rocksalt strontium monoselenide, (100) slab by r2SCAN+rVV10 → specific surface energy 0.51 J m⁻²